Q: What does DFT (r2SCAN) give for C-doped AlAs (F-43m, 6.25% of As sites substituted, 1.4×10²¹ cm⁻³) (periodic dopants in the neutral charge state, lattice vectors of the r2SCAN-relaxed undoped host, spin-orbit effects omitted) (remark: the same calculation in HSE06 missed its lab check)?
A: The calculated Δ(EC − EV) on doping for the host-like band edges is -0.096 eV.

Q: What does LAK on r2SCAN geometries give for O-doped GaP (F-43m, 6.25% of P sites substituted, 1.5×10²¹ cm⁻³) (periodic dopants in the neutral charge state, lattice vectors of the r2SCAN-relaxed undoped host, spin-orbit effects omitted) (remark: not checked against measurements)?
A: The calculated Δ(EC − EV) on doping for the host-like band edges is 0.242 eV.

Task: estimate the HSE06 on r2SCAN geometries result for rhombohedral InGaZnO4 (R3m) with Ge substituting for 11.1% of the Zn (1.4×10²¹ dopants per cm³) (crystalline, separate Ga and Zn layers, periodic dopants (q = 0, site sym. m), undoped r2SCAN cell, w/o SOC) (remark: this method missed its lab check).
Answer: calculated Δ(EC − EV) on doping for the host-like band edges -0.256 eV

Q: What does DFT (r2SCAN) give for Zn2SnO4 (P4122) with Mo replacing 12.5% of the Sn atoms, i.e. 1.5×10²¹ Mo atoms per cm³ (periodic dopants in the neutral charge state, lattice vectors of the r2SCAN-relaxed undoped host, spin-orbit effects omitted) (remark: not checked against measurements; other states lie between the host-like edges)?
A: The calculated Δ(EC − EV) on doping for the host-like band edges is 0.169 eV.